With r2SCAN meta-GGA, we obtain for the BaHgSn(10-11) surface (P6_3/mmc) (outermost layer a half layer of Ba, subsurface Hg) a mean tensile surface stress (τ11 + τ22)/2 of 0.5 N/m.
With r2SCAN meta-GGA, we obtain for the La2O6RhSr(010) surface (P2_1/c) (outermost layer O, subsurface O and LaO) a mean tensile surface stress (τ11 + τ22)/2 of 0.4 N/m.
Calculations on the Se4Ti3(110) surface (C2/m) (outermost layer Se, subsurface Ti and Se) with r2SCAN meta-GGA yield a mean tensile surface stress (τ11 + τ22)/2 of 0.5 N/m.
With r2SCAN meta-GGA, we obtain for the delta-InNi(100) surface (Pm-3m) (outermost layer a half layer of In, subsurface Ni) a mean tensile surface stress (τ11 + τ22)/2 of 1.9 N/m.
With r2SCAN meta-GGA, we obtain for the LaOSn(100) surface (P4/nmm) (outermost layer LaOSn, subsurface LaOSn) a mean tensile surface stress (τ11 + τ22)/2 of -0.9 N/m.
With r2SCAN meta-GGA, we obtain for the DyInIr(10-10) surface (P-62m) (outermost layer Dy, subsurface Ir) a mean tensile surface stress (τ11 + τ22)/2 of 0.5 N/m.
With r2SCAN meta-GGA, we obtain for the (0001) surface of Pd25Ge9 (P-3) (ending in half a plane of Pd over 3 Pd) a mean tensile surface stress (τ11 + τ22)/2 of 2.1 N/m.
With r2SCAN meta-GGA, we obtain for the (101) surface of SrNiGe (Pnma) (ending in Sr over Ge) a mean tensile surface stress (τ11 + τ22)/2 of 0.7 N/m.
With r2SCAN meta-GGA, we obtain for the EuNbO3(011) surface (Imma) (outermost layer a half layer of Nb, subsurface O) a mean tensile surface stress (τ11 + τ22)/2 of 1.2 N/m.
With r2SCAN meta-GGA, we obtain for the BGd3O3S3(011) surface (P-1) (outermost layer S, subsurface O) a mean tensile surface stress (τ11 + τ22)/2 of 1.3 N/m.
Calculations on the Ca4Ge4In(100) surface (C2/c) (outermost layer a half layer of In, subsurface Ca) with r2SCAN meta-GGA yield a mean tensile surface stress (τ11 + τ22)/2 of 0.8 N/m.
With r2SCAN meta-GGA, we obtain for the BBe2F2O3Tl(0001) surface (R32) (outermost layer a half layer of Tl, subsurface F) a mean tensile surface stress (τ11 + τ22)/2 of 0.3 N/m.
Calculations on the tetragonal zirconium trialuminide(101) surface (outermost layer a half layer of Al, subsurface Al, Al and Zr) with r2SCAN meta-GGA yield a mean tensile surface stress (τ11 + τ22)/2 of 1.7 N/m.
With r2SCAN meta-GGA, we obtain for the EuGeZn(0001) surface (P6_3/mmc) (outermost layer a half layer of Eu, subsurface ZnGe) a mean tensile surface stress (τ11 + τ22)/2 of -0.4 N/m.
With r2SCAN meta-GGA, we obtain for the AlFe2O4 spinel(111) surface (outermost layer a half layer of Fe, subsurface 4 O) a mean tensile surface stress (τ11 + τ22)/2 of -3.3 N/m.
Calculations on the BaGeNi2(001) surface (Pmmn) (outermost layer Ba, subsurface Ni2Ge) with r2SCAN meta-GGA yield a mean tensile surface stress (τ11 + τ22)/2 of 1.1 N/m.
With r2SCAN meta-GGA, we obtain for the Pd2PrSi2(103) surface (I4/mmm) (outermost layer Pd, subsurface Si) a mean tensile surface stress (τ11 + τ22)/2 of 0.9 N/m.
Calculations on the CuZr(010) surface (P2_1/m) (outermost layer CuZr, subsurface CuZr) with r2SCAN meta-GGA yield a mean tensile surface stress (τ11 + τ22)/2 of 1.4 N/m.
Calculations on the (103) surface of CeIr2Si2 (I4/mmm) (ending in Ir over Si, pattern: 2 of 2 that end so) with r2SCAN meta-GGA yield a mean tensile surface stress (τ11 + τ22)/2 of -1.2 N/m.
With r2SCAN meta-GGA, we obtain for a (100)-oriented surface of NdB4 (neodymium tetraboride) (P4/mbm) (outermost layer NdB, subsurface B) a mean tensile surface stress (τ11 + τ22)/2 of 1.6 N/m.
Calculations on a (010)-oriented surface of pinchite (Cl2Hg5O4) (outermost layer Hg, subsurface HgO2) with r2SCAN meta-GGA yield a mean tensile surface stress (τ11 + τ22)/2 of 0.0 N/m.
With r2SCAN meta-GGA, we obtain for the Ca15Sr(114) surface (P4/mmm) (outermost layer Ca15Sr, subsurface Ca15Sr) a mean tensile surface stress (τ11 + τ22)/2 of -0.1 N/m.
With r2SCAN meta-GGA, we obtain for the AuCaGa6(001) surface (P4/mmm) (outermost layer a half layer of Au, subsurface 2 Ga) a mean tensile surface stress (τ11 + τ22)/2 of 2.9 N/m.
With r2SCAN meta-GGA, we obtain for the AlMnSi(110) surface (I4mm) (outermost layer AlMnSi, subsurface AlMnSi) a mean tensile surface stress (τ11 + τ22)/2 of 2.5 N/m.
With r2SCAN meta-GGA, we obtain for the LaSnZn(10-10) surface (P6_3/mmc) (outermost layer 0.5 La (out of 2 La), subsurface Zn (out of ZnSn), Sn (out of ZnSn), 1.5 La (out of 2 La) and ZnSn) a mean tensile surface stress (τ11 + τ22)/2 of 0.8 N/m.
Calculations on the Ba3Ga2Sb4(001) surface (C2/m) (outermost layer Ba, subsurface Sb) with r2SCAN+rVV10 yield a mean tensile surface stress (τ11 + τ22)/2 of -0.9 N/m.
With r2SCAN meta-GGA, we obtain for the CaGeMg(101) surface (Pnma) (outermost layer CaGe, subsurface Ca) a mean tensile surface stress (τ11 + τ22)/2 of 0.2 N/m.
Calculations on the Ga3Y5(021) surface (C2/m) (outermost layer Y, subsurface Y and Ga) with r2SCAN meta-GGA yield a mean tensile surface stress (τ11 + τ22)/2 of 0.6 N/m.
With r2SCAN meta-GGA, we obtain for the Al3Ir(10-11) surface (P6_3/mmc) (outermost layer Al, subsurface 2 Al) a mean tensile surface stress (τ11 + τ22)/2 of 1.6 N/m.
With r2SCAN meta-GGA, we obtain for the B4Ca2Rh5(010) surface (Fmmm) (outermost layer a half layer of Ca2Rh, subsurface 2 B) a mean tensile surface stress (τ11 + τ22)/2 of 0.3 N/m.
Calculations on the Al2Eu3P4(101) surface (C2/c) (outermost layer Al, subsurface P) with r2SCAN meta-GGA yield a mean tensile surface stress (τ11 + τ22)/2 of 0.2 N/m.
With r2SCAN+rVV10, we obtain for the Hg5STe4(11-20) surface (R3m) (outermost layer Hg5STe4, subsurface Hg5STe4) a mean tensile surface stress (τ11 + τ22)/2 of 0.4 N/m.